formula	space group	system	functional	remark	result	lab value
wurtzite gallium nitride	-	chlorine hopping between interstitial positions, q=-1	RPA+ on r2SCAN's orbitals	this method missed its lab check	barrier height for (0 0 1) in-plane migration 1.26 eV	-
BN	-	Au migration by the interstitial mechanism, zinc-blende, charge +1	RPA+ on r2SCAN's orbitals	r2SCAN's own value at that k-point differs by 0.58 eV from that with the cell's usual sampling, so the defect's levels disperse or its state differs; this method missed its lab check	migration energy for three-dimensional diffusion 3.54 eV	-
chalcopyrite copper aluminum disulfide	I-42d	vacancy-mediated copper self-diffusion, ion charge: 1, path: the easiest	r2SCAN on a learned potential's paths	-	diffusion energy barrier 0.93 eV	-
rutile tin dioxide	P4$_2$/mnm	diffusion of tin-site scandium via tin vacancies, q=-5	r²SCAN	r2SCAN's barrier changed by -0.33 eV from the smaller supercell to the larger, so it may not be converged in the cell's size; The guest and the vacancy have formal charges of one sign, so they may repel, and be kept together only by the definition	migration barrier in all three dimensions 2.52 eV; max. E$_{TS}$ over solute jumps 2.52 eV	-
Bi$_2$OSe$_2$	P4/nmm	bismuth hopping between interstitial positions, ion charge: 3, path: the easiest	HSE06 on a learned potential's paths	-	diffusion energy barrier 1.07 eV	-
ZnS	F-43m	Pt migration by the interstitial mechanism, zinc-blende, charge 0	r²SCAN	-	migration barrier in all three dimensions 1.05 eV	-
La2O3	P-3m1	Sn migration by the vacancy mechanism, hexagonal, on La's site, paired with a vacancy of La, charge -2	r²SCAN	-	migration energy for two-dimensional diffusion in the (0 0 1) plane 1.52 eV; max. E$_{TS}$ over solute jumps 1.46 eV; activation barrier for 3D migration (upper bound) 2.02 eV	-
BAs	-	Co migration by the interstitial mechanism, zinc-blende, charge 0, unpaired electrons: 1	HSE06	this method missed its lab check	migration energy for three-dimensional diffusion 1.39 eV	-
anatase titanium dioxide	I4$_1$/amd	hafnium hopping between interstitial positions, q=+4	r²SCAN	-	migration barrier in all three dimensions 1.99 eV	-
3C-silicon carbide	F-43m	molybdenum hopping between interstitial positions, q=+1, unpaired electrons: 1	r²SCAN	-	migration barrier in all three dimensions 1.72 eV	-
BeO	P63mc	He migration by the interstitial mechanism, wurtzite, charge 0	r²SCAN	-	energy barrier for migration along [0 0 1] 1.85 eV; activation barrier for 3D migration (upper bound) 2.03 eV	-
zinc-blende indium phosphide	-	nitrogen hopping between interstitial positions, q=+1, unpaired electrons: 2	RPA+ on HSE06's orbitals	If the spin changes on the way, to 0 unpaired electrons, the barrier in r2SCAN could be as low as 1.08 eV; If the spin changes on the way, to 0 unpaired electrons, the barrier in HSE06 could be as low as 1.18 eV; The program warned of gap_may_close	migration energy for three-dimensional diffusion 1.65 eV	-
MoS2	-	N migration by the interstitial mechanism, bulk 2H, charge 0, unpaired electrons: 1	HSE06	this method missed its lab check	barrier height for (0 0 1) in-plane migration 2.31 eV	-
tetraindium triselenide	Pnnm	selenium hopping between interstitial positions, path: the easiest	HSE06 on a learned potential's paths	-	diffusion energy barrier 0.82 eV	-
perovskite lanthanum titanium trioxide	Pnma	oxygen hopping between interstitial positions, ion charge: -2, path: the easiest	HSE06 on a learned potential's paths	-	diffusion energy barrier 0.23 eV	-
WS2	-	Co migration by the interstitial mechanism, bulk 2H, charge 0, unpaired electrons: 1	CCSD(T) embedded in RPA+	The program warned of gap_may_close; It changes RPA+ by unusually much, and no larger region or basis confirmed that; The program warned of embedding_open_shell_cut, embedding_orbital_count_uncertain and gap_may_close; this method missed its lab check	barrier height for (0 0 1) in-plane migration 1.23 eV	-
Sb2Se2S	R-3m	Sb migration by the vacancy mechanism, charge: 3, path: the easiest	HSE06 on a learned potential's paths	-	diffusion energy barrier 0.70 eV	-
GeO2	-	N migration by the interstitial mechanism, α-quartz, charge -1	RPA+ on r2SCAN's orbitals	this method missed its lab check	migration energy for three-dimensional diffusion 1.74 eV	-
CuAu-ordered GaAlAs2	P-4m2	Al migration by the interstitial mechanism, charge: 3, path: the easiest	r2SCAN on a learned potential's paths	-	diffusion energy barrier 1.00 eV	-
fluorite-type calcium fluoride	Fm-3m	phosphorus hopping between interstitial positions, q=-1	r²SCAN	-	migration energy for two-dimensional diffusion in the (1 1 1) plane 0.11 eV; activation barrier for 3D migration (upper bound) 0.39 eV	-
corundum alumina	R-3c	indium hopping between interstitial positions, q=+3	r²SCAN	-	migration barrier in all three dimensions 3.34 eV	-
fcc copper	Fm-3m	diffusion of copper-site germanium via copper vacancies	r²SCAN	-	migration barrier in all three dimensions 0.80 eV; max. E$_{TS}$ over solute jumps 0.58 eV; diffusion activation energy 1.73 eV; formation energy of a vacancy 1.18 eV; solute-vacancy binding energy (positive = attractive) 0.25 eV	Cu (phase not stated): activation energy of diffusion = 187.4 kJ/mol (single crystal, for Ge, 975 to 1289 K, radiotracer)
monoclinic hafnium oxide	-	iron hopping between interstitial positions, q=+3, unpaired electrons: 3	RPA+ on HSE06's orbitals	If the spin changes on the way, to 5 unpaired electrons, the barrier in r2SCAN could be as low as 3.09 eV; If the spin changes on the way, to 5 unpaired electrons, the barrier in HSE06 could be as low as 2.86 eV; this method missed its lab check	migration energy for three-dimensional diffusion 3.48 eV	-
LaAlO3	-	W migration by the interstitial mechanism, rhombohedral, charge +2, unpaired electrons: 2	CCSD(T) embedded in RPA+	If the spin changes on the way, to 0 unpaired electrons, the barrier in r2SCAN could be as low as 1.05 eV, or lower if opposite spins part; If the spin changes on the way, to 0 unpaired electrons, the barrier in HSE06 could be as low as 1.02 eV, or lower if opposite spins part; The program warned of embedding_open_shell_cut; this method missed its lab check	migration energy barrier in the [1 2 -1] direction 1.62 eV	-
Si2N2O	Cmc21	Al migration by the interstitial mechanism, orthorhombic, charge +3	HSE06	-	energy barrier for migration along [0 0 1] 0.84 eV	-
GaP	F-43m	As migration by the interstitial mechanism, zinc-blende, charge +1	r²SCAN	-	migration barrier in all three dimensions 0.85 eV	-
tetragonal barium molybdate	-	vacancy-mediated barium self-diffusion, ion charge: 2, path: the easiest	r2SCAN on a learned potential's paths	-	diffusion energy barrier 1.62 eV	-
BiZn2O2(PO4)	Pnma	Zn migration by the interstitial mechanism, charge: 2, path: the easiest	HSE06 on a learned potential's paths	-	diffusion energy barrier 0.56 eV	-
tetragonal strontium titanate	-	silver hopping between interstitial positions, q=+1	RPA+ on r2SCAN's orbitals	this method missed its lab check	migration energy for three-dimensional diffusion 1.34 eV	-
garnet YAG	-	copper hopping between interstitial positions, q=+2, unpaired electrons: 1	r²SCAN	this method missed its lab check	migration energy barrier in the [1 -1 -1] direction 0.46 eV	-
wurtzite aluminum nitride	-	iron hopping between interstitial positions, q=0, unpaired electrons: 2	RPA+ on r2SCAN's orbitals	2 of the search's elastic bands or relaxations gave no result, which could hide a lower path; this method missed its lab check	barrier height for (0 0 1) in-plane migration 1.13 eV	-
bixbyite scandium oxide	Ia-3	diffusion of oxygen-site fluorine via oxygen vacancies, q=+1	HSE06	At the highest saddle the closed shell isn't the lowest electronic state	migration barrier in all three dimensions 2.63 eV; max. E$_{TS}$ over solute jumps 2.36 eV	-